First-principles data

At the transition-state theory on r2SCAN+rVV10 level, dimethylbis(methylcyclopentadienyl)hafnium adsorbed on a full inhibitor layer of butanethiol (bound by BuSH → C4H9S* + ½ H2; 5.7 per nm²) on clean ruthenium (0001) surface (at a gas pressure of 10 Pa, in a 1.57 nm² simulation cell) (remark: not checked against measurements; with estimated vibrations) shows a log10 of the equilibrium fractional coverage by the intact molecule, ignoring reactions (250 °C) of -9.6.

At the r2SCAN+rVV10 level, the reaction Cl* + aniline → NHPh* + HCl on Cl-terminated monoclinic HfO₂(1̄11) (2.3 terminal and 6.9 bridging Cl nm⁻²) (1.31 nm² surface unit cell) (remark: not checked against measurements; includes the strain of a crowded layer) shows a reaction energy (from the separated reactants to the adsorbed products) of 0.62 eV, a reaction energy (from the separated reactants to the separated products) of 0.86 eV and a desorption energy of the gaseous product of 0.24 eV.